Computed values

Cu2Si (P-62m, no. 189), neutral missing silicon atom (V(Si)) (site 1 of 2), periodic cell with 27 atoms by DFT-r2SCAN → mean outward relaxation of the nearest neighbours around the defect -0.002 Å, largest atomic shift in the host crystal 0.092 Å